formula; space group; functional; remark; magnetic moment per atom [μB/atom]
Ta₈N₁₃; No. 38; r²SCAN; -; 0.00
Ca4MgTe3Se2; Cm; r²SCAN; -; 0.00
Cd14SiTe16; I-42m; r2SCAN+rVV10; -; 0.00
CoTe; R3m; r²SCAN; the magnetic order is undecided; 0.00
CuMgSi₂O₆; No. 14; r²SCAN; -; 0.00
In2SbP; I-42d; HSE06+D3; -; 0.00
W₃Mo₂O₁₅; No. 161; r2SCAN+U+rVV10; -; 0.00
Ba₃Ta₃O₁₀; No. 12; r²SCAN; -; 0.00
FeNiSn; No. 63; r²SCAN; -; 0.00
niobium(V) oxynitride; No. 123; r2SCAN+rVV10; the magnetic order is undecided; 0.05
Zn₁₅Ni₁₃Co₂O₃₀(OH)₂; No. 8; r2SCAN+U; the magnetic order is undecided; 0.44
Mn₄Fe₁₀Hg₃; No. 115; r²SCAN; -; 0.00
MnFeAl₁₂; No. 38; r²SCAN; -; 0.00
YIr₅; No. 191; r²SCAN; -; 0.00
BaMg6Al6Ti2O20; R-3; r2SCANh; -; 0.00
Ta₂NbW₄Re₂; No. 139; r²SCAN; -; 0.00
C14 W₂Co₃Si; -; r²SCAN; the magnetic order is undecided; 0.13
CsNb16V9Cr12Si6Te2; P-6m2; r²SCAN; -; 0.00
yttrium sulfofluoride; No. 198; r²SCAN; -; 0.00
VBO₄; No. 82; r2SCAN+U+rVV10; -; 0.00
Ga₃Al₅O₁₂; No. 74; HSE; -; 0.00
Ge3I4Br2; C2/m; r2SCAN+D4; -; 0.00
Sc₄As₃Se; No. 65; r²SCAN; -; 0.00
WNi8Sb; R-3m; r²SCAN; -; 0.00
Hf5Ir2Cu3AlSn4; Cmc21; r²SCAN; -; 0.00
Ca2MgGeS4; P3m1; r²SCAN; -; 0.00
Fe₂VO₄(AsO₄); No. 59; r2SCAN+U; -; 0.00
Mg₆ScHf₅N₁₂; No. 10; LDA; -; 0.00
Cd₂BeTe₃; No. 9; r2SCAN+rVV10; -; 0.00
Al32O45; R32; r²SCAN; -; 0.00
CsMo₂₀Sb₈P₁₆; No. 187; r2SCAN+rVV10; -; 0.00
BaSn2O5; P-1; HSE; -; 0.00